Computed values

Q: What does r2SCAN+rVV10 give for Sr₅Ge₂P₆ (space group Pbam, #55)?
A: The electron m* (∥ c) is 0.13 m₀, the b-axis electron effective mass is 0.47 m₀ and the electron effective mass along the a axis is 0.54 m₀.

Q: What does r²SCAN give for YNb₃Se₆ (yttrium niobium selenide) (space group P6₃/mcm, #193)?
A: The conduction-band effective mass parallel to the ab plane is 0.59 m₀ and the electron m* (∥ c) is 0.39 m₀.

Task: estimate the r²SCAN result for NaCuPtO4 (space group Imma).
Answer: electron effective mass along the a axis 3.1 m₀, b-axis electron effective mass 28 m₀ and electron m* (∥ c) 46 m₀

Task: estimate the r2SCAN+U result for MnCu₂AsO₆ (space group P1, #1).
Answer: effective mass of conduction electrons along a direction inclined 20° to the reciprocal lattice vector a* 0.80 m₀, electron effective mass at 21° from [101] 1.2 m₀ and effective electron mass at 23° to the b* axis 3.6 m₀

Task: estimate the r²SCAN result for NaAgZrSe₃ (sodium silver zirconium selenide) (space group P2₁/m, #11).
Answer: b-axis electron effective mass 0.41 m₀, electron effective mass me* at 4° from a 0.70 m₀ and electron mass 4° off the ab-plane normal 3.8 m₀

Task: estimate the r2SCAN+U result for LiNiPdF₆ (lithium nickel palladium fluoride) (space group P4₂nm, #102).
Answer: conduction-band effective mass parallel to the ab plane 7.6 m₀ and electron m* (∥ c) 18 m₀

Task: estimate the r²SCAN result for BaSrCuO₃ (barium strontium copper oxide) (space group C2/m, #12).
Answer: b-axis electron effective mass 0.56 m₀ and effective mass of conduction electrons along a direction inclined 7° to the reciprocal lattice vector a* 18 m₀

Task: estimate the r2SCAN+rVV10 result for intermetallic BaSrMgBi₂ (space group Cmc2₁, #36).
Answer: electron effective mass along the a axis 0.14 m₀, electron m* (∥ c) 0.65 m₀ and b-axis electron effective mass 0.78 m₀